Computed values

With r2SCAN molecular dynamics, we obtain for the recoil ejection of SiF3 from the surface of Si0.5Ge0.5(100)-(2×1), with one H on each dimer atom, then modified (H replaced by F: 6.5 per nm²) (kick along the outward normal to the group SiF3 as a whole, which has 1 Si-Ge bond to the surface and whose Si lies 0.98 Å below the highest atom, 1.22 nm² cell at 0 K, one trajectory after a recoil of 3.594 eV) a peak force opposing SiF3 ejection of 2.04 eV/Å, a SiF3 height relative to its initial position at maximum force of 0.65 angstrom, an emission angle θ with respect to the surface normal as the SiF3 comes clear of 26 deg, a lateral kinetic energy of SiF3 as it clears the surface of 0.04 eV, an E_kin (rot. + vib.) of the outgoing SiF3 as it escapes the surface of 0.02 eV and an E_kin of the slab at the instant the ejected SiF3 clears the surface of 0.25 eV.